3C-SiC in F-43m, Ca on C's site, charge +3, 1 unpaired electron, Ca relaxed off the site, no free-carrier scattering, 1e20 defects/cm³
functional: r2SCAN + T-matrix and Boltzmann transport
remark: this method missed its lab check on dopants that give free carriers; the defect's scattering is probably a little low; leaves out scattering by the defect's spin or reorientation
average inverse relaxation time for phonon-defect scattering at 2 THz: 0.91 ns⁻¹
average inverse relaxation time for phonon-defect scattering at 3 THz: 29 ns⁻¹
average inverse relaxation time for phonon-defect scattering at 4 THz: 110 ns⁻¹
average inverse relaxation time for phonon-defect scattering at 6 THz: 150 ns⁻¹
average inverse relaxation time for phonon-defect scattering at 8 THz: 200 ns⁻¹
average inverse relaxation time for phonon-defect scattering at 12 THz: 190 ns⁻¹

beta-gallium oxide, arsenic substitutional on oxygen (As_{O}), 3-coordinated O site shared by two Ga tetrahedra, net charge +1, phonon–carrier scattering omitted, N_defect = 1×10^20 cm^-3
functional: r2SCAN + T-matrix and Boltzmann transport
remark: this method missed its lab check on dopants that give free carriers; the defect's scattering is probably a little low; the longest shear waves are probably too slow
average inverse relaxation time for phonon-defect scattering at 1 THz: 0.48 ns⁻¹